Computed values

compound, case, method, remark, (0/−2) transition level below the conduction band [eV]
interstitial oxygen in low-density amorphous InGaZnO4 (4.75 g/cm³), "site with a peroxide configuration at q = 0, O–Ga = 1.89 Å and O–In = 2.15 Å on one O, O–Zn = 2.05 Å and O–In = 2.22 Å on the other", DFT-r2SCAN, "a learned potential made the glass; not checked against measurements, and a related check on crystals missed; the RPA puts such levels lower in energy; one site in one model; includes a lasting rearrangement of the glass", 1.16